Relaxed structures from a DFT study of an adlayer of CO on Al-terminated NiAl(100)

They can include metastable forms and reference structures, such as a clean host or a free molecule. Learned potentials proposed many of the starting structures, and made any amorphous part.

A slab (Al48C12Ni36O12), relaxed in rev-vdW-DF2 with the first 48 atoms held:
108
Lattice="10.3862 0 0 -3.9947 9.5872 0 0 0 27.5" pbc="T T F"
Al 1.997 0.4 6
Al 5.992 1.198 6
Al -0.399 1.997 6
Al 3.595 2.796 6
Al 7.59 3.595 6
Al 1.198 4.394 6
Al 5.193 5.193 6
Al -1.198 5.992 6
Al 2.796 6.791 6
Al 6.791 7.59 6
Al 0.399 8.389 6
Al 4.394 9.188 6
Ni 0 0 7.44
Ni 3.995 0.799 7.44
Ni 7.989 1.598 7.44
Ni 1.598 2.397 7.44
Ni 5.593 3.196 7.44
Ni -0.799 3.995 7.44
Ni 3.196 4.794 7.44
Ni 7.19 5.593 7.44
Ni 0.799 6.392 7.44
Ni 4.794 7.19 7.44
Ni -1.598 7.989 7.44
Ni 2.397 8.788 7.44
Al 1.997 0.4 8.881
Al 5.992 1.198 8.881
Al -0.399 1.997 8.881
Al 3.595 2.796 8.881
Al 7.59 3.595 8.881
Al 1.198 4.394 8.881
Al 5.193 5.193 8.881
Al -1.198 5.992 8.881
Al 2.796 6.791 8.881
Al 6.791 7.59 8.881
Al 0.399 8.389 8.881
Al 4.394 9.188 8.881
Ni 0 0 10.321
Ni 3.995 0.799 10.321
Ni 7.989 1.598 10.321
Ni 1.598 2.397 10.321
Ni 5.593 3.196 10.321
Ni -0.799 3.995 10.321
Ni 3.196 4.794 10.321
Ni 7.19 5.593 10.321
Ni 0.799 6.392 10.321
Ni 4.794 7.19 10.321
Ni -1.598 7.989 10.321
Ni 2.397 8.788 10.321
Al 1.998 0.397 11.709
Al 5.99 1.2 11.709
Al -0.397 1.996 11.709
Al 3.593 2.796 11.709
Al 7.592 3.595 11.709
Al 1.197 4.396 11.709
Al 5.194 5.191 11.709
Al -1.2 5.993 11.709
Al 2.798 6.79 11.709
Al 6.789 7.59 11.709
Al 0.402 8.388 11.709
Al 4.393 9.19 11.709
Ni 0 -0.001 13.204
Ni 3.994 0.798 13.203
Ni 7.99 1.599 13.2
Ni 1.597 2.396 13.197
Ni 5.592 3.195 13.198
Ni -0.798 3.996 13.201
Ni 3.195 4.793 13.204
Ni 7.19 5.591 13.203
Ni 0.8 6.393 13.2
Ni 4.793 7.19 13.197
Ni -1.599 7.988 13.198
Ni 2.398 8.79 13.201
Al 1.999 0.397 14.55
Al 5.99 1.201 14.549
Al -0.396 1.997 14.549
Al 3.592 2.796 14.55
Al 7.592 3.593 14.549
Al 1.196 4.396 14.549
Al 5.195 5.19 14.55
Al -1.2 5.995 14.549
Al 2.8 6.79 14.549
Al 6.787 7.59 14.55
Al 0.402 8.387 14.549
Al 4.392 9.19 14.549
C 2.175 0.176 16.503
C 5.781 1.372 16.503
C -0.144 1.889 16.503
C 3.321 2.874 16.502
C 7.832 3.469 16.503
C 1.003 4.587 16.503
C 5.37 4.969 16.502
C -1.409 6.165 16.503
C 3.052 6.682 16.503
C 6.517 7.667 16.502
C 0.641 8.262 16.503
C 4.199 9.381 16.503
O 2.224 0.105 17.655
O 5.721 1.426 17.656
O -0.066 1.859 17.655
O 3.237 2.893 17.655
O 7.903 3.431 17.656
O 0.946 4.645 17.656
O 5.42 4.899 17.655
O -1.47 6.219 17.655
O 3.13 6.653 17.655
O 6.433 7.686 17.655
O 0.713 8.225 17.656
O 4.142 9.439 17.656

A slab (Al48C12Ni36O12), relaxed in rev-vdW-DF2 with the first 48 atoms held:
108
Lattice="10.3862 0 0 -3.9947 9.5872 0 0 0 27.5" pbc="T T F"
Al 1.997 0.4 6
Al 5.992 1.198 6
Al -0.399 1.997 6
Al 3.595 2.796 6
Al 7.59 3.595 6
Al 1.198 4.394 6
Al 5.193 5.193 6
Al -1.198 5.992 6
Al 2.796 6.791 6
Al 6.791 7.59 6
Al 0.399 8.389 6
Al 4.394 9.188 6
Ni 0 0 7.44
Ni 3.995 0.799 7.44
Ni 7.989 1.598 7.44
Ni 1.598 2.397 7.44
Ni 5.593 3.196 7.44
Ni -0.799 3.995 7.44
Ni 3.196 4.794 7.44
Ni 7.19 5.593 7.44
Ni 0.799 6.392 7.44
Ni 4.794 7.19 7.44
Ni -1.598 7.989 7.44
Ni 2.397 8.788 7.44
Al 1.997 0.4 8.881
Al 5.992 1.198 8.881
Al -0.399 1.997 8.881
Al 3.595 2.796 8.881
Al 7.59 3.595 8.881
Al 1.198 4.394 8.881
Al 5.193 5.193 8.881
Al -1.198 5.992 8.881
Al 2.796 6.791 8.881
Al 6.791 7.59 8.881
Al 0.399 8.389 8.881
Al 4.394 9.188 8.881
Ni 0 0 10.321
Ni 3.995 0.799 10.321
Ni 7.989 1.598 10.321
Ni 1.598 2.397 10.321
Ni 5.593 3.196 10.321
Ni -0.799 3.995 10.321
Ni 3.196 4.794 10.321
Ni 7.19 5.593 10.321
Ni 0.799 6.392 10.321
Ni 4.794 7.19 10.321
Ni -1.598 7.989 10.321
Ni 2.397 8.788 10.321
Al 1.997 0.399 11.71
Al 5.991 1.198 11.727
Al -0.401 1.997 11.71
Al 3.595 2.795 11.71
Al 7.589 3.595 11.727
Al 1.197 4.394 11.71
Al 5.193 5.192 11.71
Al -1.199 5.992 11.727
Al 2.795 6.79 11.71
Al 6.791 7.589 11.71
Al 0.399 8.388 11.727
Al 4.393 9.187 11.71
Ni 4.006 0.788 13.162
Ni 7.975 1.605 13.162
Ni 1.596 2.396 13.21
Ni 5.604 3.186 13.162
Ni -0.813 4.002 13.162
Ni 3.194 4.793 13.21
Ni 7.202 5.582 13.162
Ni 0.784 6.399 13.162
Ni 4.792 7.189 13.21
Ni -1.587 7.979 13.162
Ni 2.382 8.796 13.162
Ni 6.39 9.586 13.21
Al 2.022 0.378 14.522
Al -0.428 2.016 14.522
Al 3.621 2.775 14.522
Al 1.171 4.413 14.523
Al 5.218 5.172 14.522
Al 2.768 6.81 14.522
Al 6.817 7.568 14.522
Al 4.366 9.206 14.523
Al 5.989 1.194 14.682
Al 7.587 3.591 14.682
Al -1.201 5.988 14.682
Al 0.396 8.385 14.682
C 6.779 2.383 16.302
C 8.376 4.78 16.302
C -0.412 7.177 16.303
C 1.186 9.573 16.302
C 2.071 0.346 16.497
C -0.503 2.038 16.497
C 3.68 2.736 16.497
C 1.106 4.428 16.497
C 5.266 5.14 16.497
C 2.693 6.832 16.497
C 6.875 7.53 16.497
C 4.302 9.221 16.497
O 6.779 2.387 17.476
O 8.377 4.784 17.476
O -0.411 7.181 17.476
O 1.187 9.577 17.476
O 2.114 0.314 17.648
O -0.558 2.07 17.646
O 3.73 2.698 17.647
O 1.058 4.455 17.648
O 5.309 5.108 17.648
O 2.638 6.864 17.646
O 6.925 7.492 17.647
O 4.254 9.248 17.648

A slab (Al48C14Ni36O14), relaxed in rev-vdW-DF2 with the first 48 atoms held:
112
Lattice="10.3862 0 0 -3.9947 9.5872 0 0 0 27.5" pbc="T T F"
Al 1.997 0.4 6
Al 5.992 1.198 6
Al -0.399 1.997 6
Al 3.595 2.796 6
Al 7.59 3.595 6
Al 1.198 4.394 6
Al 5.193 5.193 6
Al -1.198 5.992 6
Al 2.796 6.791 6
Al 6.791 7.59 6
Al 0.399 8.389 6
Al 4.394 9.188 6
Ni 0 0 7.44
Ni 3.995 0.799 7.44
Ni 7.989 1.598 7.44
Ni 1.598 2.397 7.44
Ni 5.593 3.196 7.44
Ni -0.799 3.995 7.44
Ni 3.196 4.794 7.44
Ni 7.19 5.593 7.44
Ni 0.799 6.392 7.44
Ni 4.794 7.19 7.44
Ni -1.598 7.989 7.44
Ni 2.397 8.788 7.44
Al 1.997 0.4 8.881
Al 5.992 1.198 8.881
Al -0.399 1.997 8.881
Al 3.595 2.796 8.881
Al 7.59 3.595 8.881
Al 1.198 4.394 8.881
Al 5.193 5.193 8.881
Al -1.198 5.992 8.881
Al 2.796 6.791 8.881
Al 6.791 7.59 8.881
Al 0.399 8.389 8.881
Al 4.394 9.188 8.881
Ni 0 0 10.321
Ni 3.995 0.799 10.321
Ni 7.989 1.598 10.321
Ni 1.598 2.397 10.321
Ni 5.593 3.196 10.321
Ni -0.799 3.995 10.321
Ni 3.196 4.794 10.321
Ni 7.19 5.593 10.321
Ni 0.799 6.392 10.321
Ni 4.794 7.19 10.321
Ni -1.598 7.989 10.321
Ni 2.397 8.788 10.321
Al 2.011 0.402 11.693
Al -0.393 2.012 11.727
Al 3.594 2.787 11.735
Al 1.201 4.39 11.724
Al -1.216 5.974 11.73
Al 2.801 6.818 11.74
Al 6.769 7.581 11.72
Al 0.407 8.379 11.703
Al 4.385 9.172 11.734
Al 5.999 1.183 11.753
Al 7.615 3.603 11.751
Al 5.181 5.209 11.754
Ni 8.032 1.544 13.082
Ni 5.609 3.197 13.051
Ni 3.148 4.814 13.074
Ni -1.623 7.971 13.119
Ni -3.958 9.577 13.137
Ni 4.001 0.739 13.18
Ni 1.601 2.365 13.17
Ni -0.695 4.036 13.223
Ni 7.128 5.603 13.174
Ni 0.776 6.378 13.184
Ni 4.808 7.247 13.236
Ni 2.354 8.788 13.237
Al 2.02 0.374 14.51
Al 0.326 8.315 14.532
Al 3.504 2.849 14.632
Al 7.579 3.606 14.641
Al -1.266 6 14.582
Al 6.854 7.617 14.647
Al -0.224 2.026 14.667
Al 2.767 6.918 14.689
Al 4.514 9.177 14.712
Al 1.145 4.479 14.769
Al 5.965 0.978 14.947
C 5.42 2.856 14.998
Al 5.281 5.33 14.965
C 8.25 1.806 15.054
C 3.327 5.056 15.053
O 6.137 3.877 15.809
O 2.629 3.993 15.835
O 7.597 0.783 15.864
C -2.362 6.609 16.256
C 5.794 8.473 16.314
C 2.077 0.232 16.484
C 0.18 7.936 16.471
C 0.265 4.907 16.606
C 2.885 7.628 16.589
C 0.053 2.079 16.68
C 5.179 1.013 16.973
C 5.081 5.707 17.186
O -2.491 6.511 17.423
O 5.84 8.51 17.489
O 2.076 0.138 17.634
O 0.1 7.803 17.619
O -0.021 5.028 17.715
O 2.957 7.892 17.708
O -0.148 2 17.808
O 4.903 1.425 18
O 4.696 5.463 18.226
C 7.65 3.487 18.486
C 2.484 3.247 19.262
O 7.085 3.478 19.47
O 2.589 3.608 20.331

A slab (Al48C14Ni36O14), relaxed in rev-vdW-DF2 with the first 48 atoms held:
112
Lattice="10.3862 0 0 -3.9947 9.5872 0 0 0 27.5" pbc="T T F"
Al 1.997 0.4 6
Al 5.992 1.198 6
Al -0.399 1.997 6
Al 3.595 2.796 6
Al 7.59 3.595 6
Al 1.198 4.394 6
Al 5.193 5.193 6
Al -1.198 5.992 6
Al 2.796 6.791 6
Al 6.791 7.59 6
Al 0.399 8.389 6
Al 4.394 9.188 6
Ni 0 0 7.44
Ni 3.995 0.799 7.44
Ni 7.989 1.598 7.44
Ni 1.598 2.397 7.44
Ni 5.593 3.196 7.44
Ni -0.799 3.995 7.44
Ni 3.196 4.794 7.44
Ni 7.19 5.593 7.44
Ni 0.799 6.392 7.44
Ni 4.794 7.19 7.44
Ni -1.598 7.989 7.44
Ni 2.397 8.788 7.44
Al 1.997 0.4 8.881
Al 5.992 1.198 8.881
Al -0.399 1.997 8.881
Al 3.595 2.796 8.881
Al 7.59 3.595 8.881
Al 1.198 4.394 8.881
Al 5.193 5.193 8.881
Al -1.198 5.992 8.881
Al 2.796 6.791 8.881
Al 6.791 7.59 8.881
Al 0.399 8.389 8.881
Al 4.394 9.188 8.881
Ni 0 0 10.321
Ni 3.995 0.799 10.321
Ni 7.989 1.598 10.321
Ni 1.598 2.397 10.321
Ni 5.593 3.196 10.321
Ni -0.799 3.995 10.321
Ni 3.196 4.794 10.321
Ni 7.19 5.593 10.321
Ni 0.799 6.392 10.321
Ni 4.794 7.19 10.321
Ni -1.598 7.989 10.321
Ni 2.397 8.788 10.321
Al 2.002 0.4 11.743
Al 5.991 1.198 11.718
Al -0.405 1.996 11.742
Al 3.587 2.779 11.733
Al 7.596 3.598 11.713
Al 1.19 4.377 11.731
Al 5.199 5.187 11.693
Al -1.199 5.992 11.734
Al 2.789 6.796 11.693
Al 6.799 7.607 11.731
Al 0.393 8.386 11.714
Al 4.401 9.204 11.732
Ni 3.189 4.795 13.106
Ni 7.196 5.625 13.147
Ni 0.791 6.358 13.148
Ni 4.799 7.187 13.105
Ni 10.365 0.005 13.194
Ni 4.059 0.792 13.195
Ni 7.923 1.603 13.194
Ni 1.616 2.39 13.193
Ni 5.572 3.188 13.158
Ni -0.779 3.995 13.188
Ni -1.62 7.988 13.189
Ni 2.417 8.795 13.161
Al 7.59 3.627 14.512
Al 5.188 5.196 14.475
Al 2.799 6.785 14.476
Al 0.397 8.355 14.513
Al -0.415 1.987 14.649
Al 2.01 0.408 14.651
Al 5.99 1.198 14.725
Al 3.577 2.798 14.678
Al 1.209 4.372 14.712
Al -1.2 5.991 14.675
Al 6.779 7.61 14.715
Al 4.411 9.183 14.677
C 8.895 0.982 16.314
C 3.064 1.395 16.313
C 2.727 3.948 16.285
C 0.053 5.343 16.307
C -2.457 6.623 16.308
C 5.243 8.023 16.287
C 6.392 0.048 16.434
C 5.556 2.348 16.429
C 0.391 2.682 16.383
C 5.309 5.223 16.436
C 2.667 6.754 16.437
C -2.808 9.275 16.376
C 7.921 3.741 16.454
C 0.052 8.225 16.452
O 2.807 4.063 17.446
O 5.165 7.907 17.448
O 8.81 1.046 17.477
O 3.148 1.335 17.476
O 0.496 2.676 17.538
O 0.098 5.395 17.475
O -2.506 6.567 17.475
O -2.91 9.286 17.532
O 5.478 2.566 17.563
O 8.066 3.789 17.592
O 5.359 5.243 17.582
O 2.612 6.732 17.582
O -0.097 8.174 17.59
O 2.478 9.415 17.567

A slab (Al48C14Ni36O14), relaxed in rev-vdW-DF2 with the first 48 atoms held:
112
Lattice="10.3862 0 0 -3.9947 9.5872 0 0 0 27.5" pbc="T T F"
Al 1.997 0.4 6
Al 5.992 1.198 6
Al -0.399 1.997 6
Al 3.595 2.796 6
Al 7.59 3.595 6
Al 1.198 4.394 6
Al 5.193 5.193 6
Al -1.198 5.992 6
Al 2.796 6.791 6
Al 6.791 7.59 6
Al 0.399 8.389 6
Al 4.394 9.188 6
Ni 0 0 7.44
Ni 3.995 0.799 7.44
Ni 7.989 1.598 7.44
Ni 1.598 2.397 7.44
Ni 5.593 3.196 7.44
Ni -0.799 3.995 7.44
Ni 3.196 4.794 7.44
Ni 7.19 5.593 7.44
Ni 0.799 6.392 7.44
Ni 4.794 7.19 7.44
Ni -1.598 7.989 7.44
Ni 2.397 8.788 7.44
Al 1.997 0.4 8.881
Al 5.992 1.198 8.881
Al -0.399 1.997 8.881
Al 3.595 2.796 8.881
Al 7.59 3.595 8.881
Al 1.198 4.394 8.881
Al 5.193 5.193 8.881
Al -1.198 5.992 8.881
Al 2.796 6.791 8.881
Al 6.791 7.59 8.881
Al 0.399 8.389 8.881
Al 4.394 9.188 8.881
Ni 0 0 10.321
Ni 3.995 0.799 10.321
Ni 7.989 1.598 10.321
Ni 1.598 2.397 10.321
Ni 5.593 3.196 10.321
Ni -0.799 3.995 10.321
Ni 3.196 4.794 10.321
Ni 7.19 5.593 10.321
Ni 0.799 6.392 10.321
Ni 4.794 7.19 10.321
Ni -1.598 7.989 10.321
Ni 2.397 8.788 10.321
Al 2.009 0.366 11.746
Al 6.003 1.213 11.732
Al -0.384 1.972 11.73
Al 3.602 2.793 11.728
Al 7.585 3.598 11.699
Al 1.214 4.389 11.723
Al 5.166 5.199 11.7
Al 2.775 6.789 11.717
Al 6.802 7.622 11.74
Al 0.394 8.382 11.735
Al 4.411 9.21 11.735
Al -1.207 6.005 11.76
Ni -0.772 3.972 12.989
Ni 1.629 2.358 13.134
Ni 5.614 3.225 13.139
Ni 7.106 5.658 13.11
Ni 4.778 7.219 13.13
Ni 2.434 8.836 13.141
Ni 0.023 0.003 13.233
Ni 3.999 0.83 13.182
Ni 8.018 1.6 13.224
Ni 3.158 4.766 13.22
Ni 0.8 6.365 13.25
Ni -1.58 7.894 13.297
Al 7.585 3.686 14.496
Al 5.182 5.217 14.501
Al 2.796 6.825 14.518
Al 0.473 8.469 14.534
Al 2.032 0.387 14.674
Al 6.036 1.229 14.657
Al -0.359 1.876 14.728
Al 3.638 2.748 14.68
Al 1.294 4.342 14.698
Al 6.736 7.598 14.706
Al 4.376 9.172 14.683
C -0.893 4.396 14.862
Al -1.181 6.299 15.08
O -0.103 3.491 15.68
C 7.242 0.415 16.305
C 2.592 1.868 16.313
C 5.138 2.18 16.293
C 5.449 8.159 16.306
C -2.311 9.005 16.43
C 7.574 3.508 16.497
C 4.991 5.133 16.462
C 7.602 6.414 16.482
C 2.744 7.114 16.47
C 0.531 8.95 16.452
C 1.981 4.545 16.631
C -0.392 1.33 16.747
C -0.207 6.345 16.968
O 7.241 0.467 17.476
O 2.503 1.884 17.482
O 5.175 2.278 17.46
O 5.358 8.071 17.473
O 7.775 3.462 17.623
O 4.919 5.111 17.608
O 7.353 6.317 17.62
O 2.771 7.253 17.614
O -2.293 8.933 17.591
O 0.547 9.155 17.588
O 2.2 4.507 17.756
O -0.446 1.263 17.883
O -0.11 6.308 18.107

A slab (Al48C14Ni36O14), relaxed in rev-vdW-DF2 with the first 48 atoms held:
112
Lattice="10.3862 0 0 -3.9947 9.5872 0 0 0 27.5" pbc="T T F"
Al 1.997 0.4 6
Al 5.992 1.198 6
Al -0.399 1.997 6
Al 3.595 2.796 6
Al 7.59 3.595 6
Al 1.198 4.394 6
Al 5.193 5.193 6
Al -1.198 5.992 6
Al 2.796 6.791 6
Al 6.791 7.59 6
Al 0.399 8.389 6
Al 4.394 9.188 6
Ni 0 0 7.44
Ni 3.995 0.799 7.44
Ni 7.989 1.598 7.44
Ni 1.598 2.397 7.44
Ni 5.593 3.196 7.44
Ni -0.799 3.995 7.44
Ni 3.196 4.794 7.44
Ni 7.19 5.593 7.44
Ni 0.799 6.392 7.44
Ni 4.794 7.19 7.44
Ni -1.598 7.989 7.44
Ni 2.397 8.788 7.44
Al 1.997 0.4 8.881
Al 5.992 1.198 8.881
Al -0.399 1.997 8.881
Al 3.595 2.796 8.881
Al 7.59 3.595 8.881
Al 1.198 4.394 8.881
Al 5.193 5.193 8.881
Al -1.198 5.992 8.881
Al 2.796 6.791 8.881
Al 6.791 7.59 8.881
Al 0.399 8.389 8.881
Al 4.394 9.188 8.881
Ni 0 0 10.321
Ni 3.995 0.799 10.321
Ni 7.989 1.598 10.321
Ni 1.598 2.397 10.321
Ni 5.593 3.196 10.321
Ni -0.799 3.995 10.321
Ni 3.196 4.794 10.321
Ni 7.19 5.593 10.321
Ni 0.799 6.392 10.321
Ni 4.794 7.19 10.321
Ni -1.598 7.989 10.321
Ni 2.397 8.788 10.321
Al 1.997 0.393 11.713
Al 5.979 1.186 11.732
Al -0.391 1.994 11.693
Al 3.596 2.797 11.718
Al 7.582 3.6 11.694
Al 1.212 4.408 11.733
Al 5.194 5.2 11.715
Al -1.185 6.006 11.73
Al 2.798 6.787 11.743
Al 6.791 7.591 11.734
Al 0.399 8.394 11.742
Al 4.381 9.174 11.731
Ni 7.994 1.594 13.105
Ni -0.802 4.001 13.106
Ni 7.22 5.614 13.148
Ni 6.362 9.57 13.147
Ni 3.962 0.859 13.194
Ni 1.598 2.42 13.16
Ni 5.594 3.172 13.164
Ni 3.229 4.735 13.196
Ni 0.813 6.377 13.193
Ni 4.787 7.213 13.187
Ni -1.591 7.97 13.185
Ni 2.383 8.807 13.195
Al 1.966 0.386 14.512
Al -0.404 2.001 14.475
Al 7.597 3.595 14.476
Al 5.226 5.21 14.515
Al 2.794 6.776 14.648
Al 0.401 8.408 14.642
Al 6.004 1.183 14.677
Al 3.595 2.8 14.731
Al 1.19 4.412 14.677
Al -1.175 5.99 14.707
Al 6.791 7.592 14.677
Al 4.371 9.192 14.714
C 4.917 0.241 16.312
C 7.408 0.854 16.288
C -0.206 4.77 16.285
C 2.29 5.401 16.309
C -2.501 6.687 16.306
C 5.721 8.514 16.308
C -0.381 1.889 16.437
C 2.372 2.722 16.439
C 4.802 2.919 16.445
C 7.576 3.727 16.437
C 5.222 5.597 16.449
C 0.093 7.421 16.384
C 3.133 7.803 16.376
C 1.986 0.028 16.452
O 7.481 0.972 17.449
O -0.279 4.653 17.447
O 4.812 0.289 17.474
O 2.387 5.347 17.472
O -2.53 6.627 17.474
O 0.137 7.319 17.538
O 3.083 7.897 17.531
O 5.753 8.583 17.475
O -0.381 1.838 17.582
O 2.14 2.721 17.573
O 5.038 2.92 17.577
O 7.577 3.786 17.582
O 5.214 5.759 17.587
O -1.998 9.461 17.591

A slab (Al48C16Ni36O16), relaxed in rev-vdW-DF2 with the first 48 atoms held:
116
Lattice="10.3862 0 0 -3.9947 9.5872 0 0 0 27.5" pbc="T T F"
Al 1.997 0.4 6
Al 5.992 1.198 6
Al -0.399 1.997 6
Al 3.595 2.796 6
Al 7.59 3.595 6
Al 1.198 4.394 6
Al 5.193 5.193 6
Al -1.198 5.992 6
Al 2.796 6.791 6
Al 6.791 7.59 6
Al 0.399 8.389 6
Al 4.394 9.188 6
Ni 0 0 7.44
Ni 3.995 0.799 7.44
Ni 7.989 1.598 7.44
Ni 1.598 2.397 7.44
Ni 5.593 3.196 7.44
Ni -0.799 3.995 7.44
Ni 3.196 4.794 7.44
Ni 7.19 5.593 7.44
Ni 0.799 6.392 7.44
Ni 4.794 7.19 7.44
Ni -1.598 7.989 7.44
Ni 2.397 8.788 7.44
Al 1.997 0.4 8.881
Al 5.992 1.198 8.881
Al -0.399 1.997 8.881
Al 3.595 2.796 8.881
Al 7.59 3.595 8.881
Al 1.198 4.394 8.881
Al 5.193 5.193 8.881
Al -1.198 5.992 8.881
Al 2.796 6.791 8.881
Al 6.791 7.59 8.881
Al 0.399 8.389 8.881
Al 4.394 9.188 8.881
Ni 0 0 10.321
Ni 3.995 0.799 10.321
Ni 7.989 1.598 10.321
Ni 1.598 2.397 10.321
Ni 5.593 3.196 10.321
Ni -0.799 3.995 10.321
Ni 3.196 4.794 10.321
Ni 7.19 5.593 10.321
Ni 0.799 6.392 10.321
Ni 4.794 7.19 10.321
Ni -1.598 7.989 10.321
Ni 2.397 8.788 10.321
Al 6.022 1.192 11.719
Al -0.391 1.971 11.715
Al 3.589 2.815 11.697
Al 7.639 3.599 11.702
Al 5.194 5.194 11.701
Al 2.71 6.822 11.717
Al 6.805 7.572 11.712
Al 4.38 9.219 11.706
Al 2.046 0.369 11.784
Al 1.218 4.401 11.795
Al -1.23 5.971 11.789
Al 0.36 8.399 11.797
Ni 3.273 4.941 13.042
Ni 4.71 7.276 13.019
Ni 5.732 3.195 13.101
Ni -0.735 3.923 13.144
Ni 7.065 5.521 13.102
Ni 4.153 0.955 13.196
Ni 8.005 1.635 13.172
Ni 1.491 2.268 13.224
Ni 6.406 9.519 13.152
Ni 0.627 6.395 13.292
Ni -1.65 7.895 13.333
Ni 2.361 8.744 13.258
Al 3.415 2.945 14.319
Al 6.602 7.436 14.534
Al 4.436 9.137 14.546
Al 6.203 1.178 14.647
Al 7.763 3.562 14.648
Al 1.88 0.276 14.717
Al -0.442 1.853 14.669
Al 2.792 6.774 14.651
Al 0.464 8.422 14.73
Al 0.94 4.254 14.814
C 3.475 4.87 14.997
C 6.662 5.383 15.042
Al -1.074 6.274 15.106
C 4.278 1.386 15.341
O 3.541 0.226 15.706
O 2.243 5.188 15.733
O 7.976 5.172 15.685
Al 5.154 4.388 15.859
C 9.017 0.383 16.301
C 4.467 2.461 16.299
C 0.304 2.8 16.356
C 3.484 7.378 16.463
C 6.342 7.5 16.508
C 6.445 0.684 16.615
C 1.413 0.212 16.739
C 7.81 3.02 16.658
C -0.052 5.281 16.75
C 0.921 7.947 16.678
C -1.559 7.214 16.987
O 9.108 0.417 17.473
O 4.032 2.472 17.478
O 0.429 2.685 17.522
O 6.145 7.333 17.635
O 3.64 7.469 17.602
O 6.379 0.611 17.762
O 7.917 2.978 17.801
O 1.053 7.851 17.817
O 1.406 0.308 17.875
O 0.214 5.187 17.868
C 5.016 4.515 17.984
O -1.577 7.337 18.129
O 5.132 4.713 19.094
C 2.188 3.437 20.041
O 1.709 2.52 20.504

A slab (Al48C16Ni36O16), relaxed in rev-vdW-DF2 with the first 48 atoms held:
116
Lattice="10.3862 0 0 -3.9947 9.5872 0 0 0 27.5" pbc="T T F"
Al 1.997 0.4 6
Al 5.992 1.198 6
Al -0.399 1.997 6
Al 3.595 2.796 6
Al 7.59 3.595 6
Al 1.198 4.394 6
Al 5.193 5.193 6
Al -1.198 5.992 6
Al 2.796 6.791 6
Al 6.791 7.59 6
Al 0.399 8.389 6
Al 4.394 9.188 6
Ni 0 0 7.44
Ni 3.995 0.799 7.44
Ni 7.989 1.598 7.44
Ni 1.598 2.397 7.44
Ni 5.593 3.196 7.44
Ni -0.799 3.995 7.44
Ni 3.196 4.794 7.44
Ni 7.19 5.593 7.44
Ni 0.799 6.392 7.44
Ni 4.794 7.19 7.44
Ni -1.598 7.989 7.44
Ni 2.397 8.788 7.44
Al 1.997 0.4 8.881
Al 5.992 1.198 8.881
Al -0.399 1.997 8.881
Al 3.595 2.796 8.881
Al 7.59 3.595 8.881
Al 1.198 4.394 8.881
Al 5.193 5.193 8.881
Al -1.198 5.992 8.881
Al 2.796 6.791 8.881
Al 6.791 7.59 8.881
Al 0.399 8.389 8.881
Al 4.394 9.188 8.881
Ni 0 0 10.321
Ni 3.995 0.799 10.321
Ni 7.989 1.598 10.321
Ni 1.598 2.397 10.321
Ni 5.593 3.196 10.321
Ni -0.799 3.995 10.321
Ni 3.196 4.794 10.321
Ni 7.19 5.593 10.321
Ni 0.799 6.392 10.321
Ni 4.794 7.19 10.321
Ni -1.598 7.989 10.321
Ni 2.397 8.788 10.321
Al 1.998 0.438 11.74
Al 5.983 1.18 11.736
Al -0.389 2.014 11.729
Al 3.577 2.785 11.729
Al 7.604 3.587 11.727
Al 1.187 4.368 11.74
Al 5.194 5.231 11.74
Al -1.207 5.973 11.736
Al 2.807 6.808 11.728
Al 6.773 7.579 11.728
Al 0.414 8.381 11.726
Al 4.383 9.163 11.74
Ni 5.562 3.257 13.05
Ni -1.628 8.051 13.048
Ni 7.993 1.556 13.08
Ni 0.804 6.349 13.079
Ni -0.009 0.034 13.153
Ni -0.822 3.968 13.205
Ni 3.187 4.828 13.152
Ni 2.375 8.764 13.205
Ni 4.014 0.697 13.255
Ni 1.547 2.408 13.317
Ni 7.21 5.49 13.255
Ni 4.744 7.203 13.312
Al 3.577 2.751 14.471
Al 6.772 7.544 14.471
Al 6.011 1.174 14.625
Al -1.18 5.967 14.624
Al 1.969 0.347 14.749
Al -0.308 1.994 14.749
Al 1.247 4.376 14.741
Al 5.162 5.139 14.748
Al 2.888 6.788 14.743
Al 4.442 9.17 14.742
Al 7.634 3.63 14.848
Al 0.447 8.422 14.846
C 8.16 1.702 15.061
C 5.715 3.082 15.084
C 0.97 6.494 15.059
C -1.473 7.876 15.078
O 7.376 0.745 15.847
O 4.548 3.572 15.82
O 0.185 5.537 15.843
O -2.637 8.366 15.816
C 2.621 0.981 16.578
C 5.819 5.781 16.57
C 5.304 8.976 16.647
C 0.122 2.095 16.726
C 2.094 4.19 16.659
C 3.33 6.898 16.714
C 8.208 4.077 16.795
C 1.027 8.887 16.783
O 2.933 1.301 17.643
O 6.137 6.1 17.634
O 5.631 8.867 17.739
O 2.402 4.09 17.757
O 0.108 2.128 17.881
O 8.379 4.147 17.923
O 3.321 6.938 17.869
O 1.212 8.98 17.908
C -1.553 7.356 18.545
C 5.553 2.66 18.61
O 5.156 3.447 19.323
O -1.904 8.088 19.337
C 7.854 0.652 20.06
C 1.348 6.034 20.238
O 3.498 9.205 20.352
O 2.182 5.688 20.923
